DFT results

We ran HSE06 hybrid DFT on rhombohedral MnFeTi(PO4)3 (space group No. 161) and found that its size of the largest magnetic moment inside any manganese atomic sphere is 4.34 μ_B and its size of the largest magnetic moment inside any iron atomic sphere is 4.04 μ_B.

We ran r2SCAN meta-GGA on orthorhombic NiPu2ZrS5 (space group No. 36) and found that its 3p orbital population per S atom (occupied states) is 4.5 and its occupied S 3p band center relative to the Fermi level is -4.00 eV.

We ran r2SCAN meta-GGA on triclinic VRu2Ir (space group No. 1) and found that its total DOS at the Fermi energy calculated with SOC is 0.66 per eV per atom and its cohesive energy per atom with spin-orbit coupling (SOC) is 6.12 eV/atom.

When monoclinic C10H22Br2N2 (space group No. 15) is calculated with r2SCAN+rVV10 shifted to the HSE06 gap, the refractive index in the long-wavelength limit is 1.64, the optical permittivity ε_opt is 2.69, the refractive index at a wavelength of 589 nm is 1.66, the Δn(λ → ∞) is 0.033, the birefringence (λ = 589 nm) is 0.035 and the V-number is 51.